Ir3RhAl4 (space group I4/mmm), Zn substituting for Al, 1 in 16; AM05 (remark: doubtful: it includes the strain energy of another functional's geometry); substitution energy 0.93 eV
orthorhombic Li$_{2}$CdSiO$_{4}$ (space group Pmn2$_{1}$), B incorporated on the Si sublattice, 1 of 4 replaced; DFT (PBEsol); substitution energy 3.99 eV
monoclinic ordered K$_{1.5}$Na$_{0.5}$ZnSn (space group Pm), Sr incorporated on the K sublattice (site 3 of 3), 1 of 12 replaced; r2SCAN+rVV10; substitution energy -0.46 eV
tetragonal Ir$_{2}$CuO$_{6}$ (space group P4$_{2}$/mnm), S incorporated on the O sublattice (site 1 of 2), 1 of 24 replaced; DFT (PBEsol); substitution energy 1.76 eV